{"compound": "tetragonal NiPd2Pt2", "space_group": "No. 123", "system": "(102) facet", "method": "r2SCAN meta-GGA", "surface formation energy [J/m2]": 1.91}
{"compound": "Ga5Pu3O12", "space_group": "Ia-3d", "method": "r2SCAN meta-GGA", "remark": "the magnetic order is undecided", "magnetic moment [μB per atom]": 0.25}
{"compound": "Nb3Fe3Al2", "space_group": "P63/mmc", "method": "r2SCAN meta-GGA", "volume per atom [Å^3/atom]": 14.7}
{"compound": "orthorhombic PbPtCl4", "space_group": "No. 36", "method": "HSE06 hybrid DFT", "calculated band gap [eV]": 3.03}